Calculated properties

AlSiSe3 (P-31m) by diffusion Monte Carlo on cohesion (with LDA's fixed nodes, against r²SCAN+rVV10) → correction by diffusion Monte Carlo to the cohesive energy -0.12 eV per atom
TaFeSi (Ama2, no. 40) by DFT (r2SCAN) → shear modulus 148 GPa, Young's modulus 367 GPa
CeOsIr (Imma) by DFT (r2SCAN) → bulk modulus 212 GPa
Ca2YFe4Cu2Ge6 (I4/mmm, no. 139), double counting: fixed, bands: pbesol, kelvin: 600 by PBEsol+DMFT at 600 K with a fixed double counting → magnetic ions' share of the states at the poorer edge of the gap by DMFT, taken as 0 if there is no gap or a wide band sets it 0.00 %
delafossite silver chromium dioxide (R-3m, no. 166) by r²SCAN+U → density 6.63 g/cm³ [experiment: density = 6850 kg/m³]
Rh5As2 (R-3, no. 148) by r²SCAN+rVV10 → net moment 0.00 μB per atom
CsCl-type TiTc by DFT (r2SCAN) → energy of formation -0.53 eV per atom
Hf2TiN4 (Pnma, no. 62) by DFT (r2SCAN) → volume 11.2 Å³ per atom
MnScTiO5 (Cc, no. 9) by r²SCAN+U → net moment 0.00 μB per atom
Ga5Ge2 (C2) by DFT (r2SCAN) → calculated least direct gap 0.70 eV
Cs2BaTiS5 (P21, no. 4), (0 0 1)-oriented surface by r²SCAN+rVV10 → ionization potential 2.87 eV
ThCr2Si2-type BaPd2As2 (I4/mmm), (112) surface by DFT (r2SCAN) → work function 3.53 eV